Task: estimate the DFT-PBEsol result for the step running along the [1-10] direction on the (110) facet of Ir in Fm-3m, No. 225 (unreconstructed monolayer-high step modeled by a (5 5 -1) vicinal slab with 9.6 Å terraces, site-averaged over Ir having 11 neighbors within a radius of 3.25 Å).
Answer: outward displacement from the bulk position normal to the vicinal surface 0.06 angstrom, average bond length change relative to bulk -0.2 % and centroid of the occupied d-projected DOS with respect to E<sub>F</sub> -3.68 eV

Q: What does r2SCAN molecular dynamics give for the recoil ejection of Si from the surface of β-Si<sub>3</sub>N<sub>4</sub> (10-10), starting from the bare surface, with 3 O in place of 2 N at 0.8 per nm² (Si launched straight out along the surface normal, E<sub>recoil</sub> = 22.26 eV, 3×Si-N + 1×Si-O bonds, 2.20 Å under the highest atom, A = 1.32 nm², T = 0 K, one run)?
A: The Si restoring force (t = 4.44 fs) is 5.19 eV/Å, the Si restoring force (t = 9.16 fs) is 3.09 eV/Å, the Si restoring force (t = 13.32 fs) is 5.51 eV/Å, the Si restoring force (t = 18.73 fs) is 5.09 eV/Å, the Si restoring force (t = 23.74 fs) is 5.93 eV/Å and the Si restoring force (t = 30.65 fs) is 5.90 eV/Å.

Q: What does DFT-HSE06 give for a chlorine–oxygen defect pair (Cl<sub>O</sub>–O<sub>i</sub>) in monoclinic ZrO<sub>2</sub> (charge -2, spin 1/2, on the O site with 3 Zr at a mean 2.09 Å, about C1 symmetry, nucleus: Zr with 6 O at 2.11 to 2.28 Å and 1 Cl at 2.48 Å, with the most spin) (remark: not checked against measurements)?
A: The C<sub>Q</sub>(⁹¹Zr) is -27.8 MHz and the asymmetry parameter of the electric-field-gradient (EFG) tensor is 0.77.

Task: estimate the harmonic transition-state theory on RPBE//rev-vdW-DF2 result for the dissociation of adsorbed SiHCH3 into adsorbed SiCH3 and H on Si/Ti-terminated C54 TiSi2(131) (a < b < c setting).
Answer: log10 of the forward rate constant in s⁻¹ at 200 °C 10.3, log10 of the forward rate constant in s⁻¹ at 300 °C 10.9, log10 of the forward rate constant in s⁻¹ at 400 °C 11.3 and 300 °C reverse rate constant per site at unit coverages, log10(k/s⁻¹) 11.1

Task: estimate the r2SCAN ΔSCF on r2SCAN+rVV10 geometries result for a C atom (in C9H17N2Zr; bonded to H, 2 C and Zr; one of 5 alike) of the adsorbed product of the step O-H* + ZrCp(NMe2)3 → O-Zr(C5H5)(NMe2)2* + HNMe2 on hydroxylated bixbyite In2O3(111), with 3.4 bridging OH per nm² (coverage 0.56 per nm²) (remark: not checked against measurements; the product may have lower forms).
Answer: carbon 1s core-level binding-energy shift relative to carbon bonded to H, 2 carbon and Zr in gaseous cyclopentadienyltris(dimethylamino)zirconium -0.33 eV, initial-state part of the C 1s shift (relative to C bonded to H, 2 C and Zr in gaseous ZrCp(NMe2)3) 0.43 eV and final-state (screening) part of the C 1s shift (relative to C bonded to H, 2 C and Zr in gaseous ZrCp(NMe2)3) -0.76 eV

Q: What does DFT-r2SCAN give for a C vacancy near the interface of SiO<sub>2</sub> on the (1-100) face of 4H-SiC (1.2 Å past interface 2 into 4H-SiC, position bonded to 4 silicon atoms) (remark: one site in one model; the carrier is trapped on other atoms nearby; involves a charge that breaks a bond of the interface's own; the same calculation in HSE06 missed its lab check)?
A: The position of the 0/-2 charge transition level relative to the valence-band maximum of 4H-SiC is 2.26 eV.

Q: What does rev-vdW-DF2//r2SCAN+rVV10 give for the removal of one surface atom as RuCl4(g) on initially bare Ru(10-10), after adsorbing 17.4 Cl per nm² (0.92 nm² cell) (remark: not checked against measurements; a rebuilt layer, which a real surface needn't reach; an upper bound; its electronic state is in doubt)?
A: The ΔE<sub>removal</sub> at the most favorable site found, with any ligands drawn from the surface is 0.56 eV.

Q: What does DFT (LDA) give for the Ba<sub>4</sub>Zr<sub>3</sub>O<sub>10</sub> member of the Ruddlesden-Popper homologous series ((001) film at 0% biaxial strain, Cmce (No. 64, formerly Cmca)) (remark: not checked against measurements; its symmetry isn't settled)?
A: The elastic strain energy relative to the stress-free state is 0.6 meV per formula unit and the average in-plane stress (tensile positive) is 0.0 GPa.

Q: What does HSE06 on r2SCAN geometries give for an O atom (bonded to 2 In and 1 Ga; 3.31 Å from the defect) at an O vacancy (charge +2; the missing O was bonded to 2 In and 1 Ga; nearest metals In at 2.0 Å, Ga at 2.1 Å, In at 2.7 Å, Zn at 3.1 Å and Ga at 3.1 Å) in amorphous oxide with a metal composition of In:Ga:Zn = 4:1:1 (remark: such values missed their lab check; a learned potential made the glass)?
A: The NQCC C_Q for ¹⁷O is 6.23 MHz.

Task: estimate the B2GP-PLYP-D3(BJ)//ωB97X-D3(BJ) result for the gas-phase dissociation RhCp(vtms) → Rh(vtms) + Cp (vtms: vinyltrimethylsilane) (remark: not checked against measurements).
Answer: ΔE<sub>diss</sub>(0 K) 3.91 eV

Q: What does r2SCAN on r2SCAN+rVV10 geometries give for a surface Hf atom (bonded to 5 O and N, and to O of the adsorbate; 1.2 Å below the adsorbate-free surface's top heavy atom) beside intact adsorbed acetylacetone (enol) on aminated (001) surface of monoclinic HfO<sub>2</sub> with 3.8 bridging NH<sub>2</sub> and 3.8 bridging OH groups per nm² (adsorbed at a surface density of 0.95 × 10¹⁴ per cm²) (remark: the surface is metastable, as it has a lower form; at best metastable, as a reacted form is lower)?
A: The atoms-in-molecules (AIM) charge on Hf in the ground state is 2.62 e and the Bader atomic charge q(Hf) in the core-hole final state, hole charge counted is 2.76 e.

Task: estimate the r2SCAN-D4//rev-vdW-DF2 result for solid Cr(C7H5N)2 (C7H5N has SMILES N#Cc1ccccc1) (4 formula units per primitive cell of the P21/c molecular crystal) (remark: the same calculation in rev-vdW-DF2 missed its lab check on differences between like compounds; melting and decomposition are ignored; this method overstates metal-organics' vapor pressures, on average over tenfold).
Answer: log10(p<sub>vap</sub>/Pa) at 25 °C -3.8, log10(p<sub>vap</sub>/Pa) at 125 °C 1.2, log10(p<sub>vap</sub>/Pa) at 175 °C 2.9, log10(p<sub>vap</sub>/Pa) at 225 °C 4.2 and T<sub>subl</sub> at p<sub>sat</sub> = 1 Torr 423 K

Task: estimate the PBEsol on HSE06 geometries result for W on In's site next to a vacancy of Ga in InGaZnO4 in P2/m (Ga and Zn ordered in rows, charge -1, spin 1/2, on the In site with 6 O at a mean 2.19 Å, about C1 symmetry, nucleus: Ga with 5 O at 1.79 to 2.14 Å, 3.62 Å from the atom with the most spin) (remark: sensitive to the k-mesh).
Answer: site spin magnetisation (Voronoi-cell integration) 0.003 electrons

Q: What does harmonic transition-state theory on r2SCAN+rVV10//rev-vdW-DF2 give for the reaction CH3OH* + O* → CH3O* + OH* on Mo(110) precovered with 10.7 O per nm² (1.12 nm² cell) (remark: the same calculation in rev-vdW-DF2 missed its lab check on clean surfaces' barriers; the layer has a lower arrangement that the search missed; the layer rearranges into a higher form than its reference, and a lower one may exist)?
A: The base-10 logarithm of the per-site forward rate constant in s⁻¹ at 200 °C and unit coverages is 6.6, the base-10 logarithm of the per-site forward rate constant in s⁻¹ at 300 °C and unit coverages is 7.6 and the base-10 logarithm of the per-site forward rate constant in s⁻¹ at 400 °C and unit coverages is 8.3.

Task: estimate the PBE0-D3(BJ)/SMD//B3LYP-D4 result for the aqueous cleavage of the Si-Si bond of SiH2(NH2)-SiH3 (a cluster model of silicon-rich nitride) by F⁻ (explicit solvation by 3 further H2O, 1 mol dm⁻³ etchant, by an associative mechanism) (remark: this method missed its lab check).
Answer: Gibbs free energy of activation ΔG‡ at 25 °C for the greatest climb from the reactants or any previously reached minimum 70.6 kJ mol⁻¹ and log10 k (Eyring, per bond, k in s⁻¹, 25 °C, 1 M etchant) 0.4

Task: estimate the r2SCAN on HSE06 geometries result for an indium–vacancy defect pair (In<sub>Ge</sub>–V<sub>Ge</sub>) in diamond-cubic Ge (at the measured lattice, charge 0, spin 1/2, about C2h symmetry, nucleus: Ge with 4 Ge at 2.45 to 2.48 Å, 4.16 Å from the atom with the most spin, mean of 2 alike) (remark: probably depends on the cell's size; sensitive to the k-mesh; rough, as it's sensitive to the k-mesh; the isotropic part lacks core polarization).
Answer: a<sub>iso</sub>(⁷³Ge) -12.0 MHz and uniaxial part (A∥ − A<sub>iso</sub>)/2 of the Ge-73 hyperfine tensor -0.81 MHz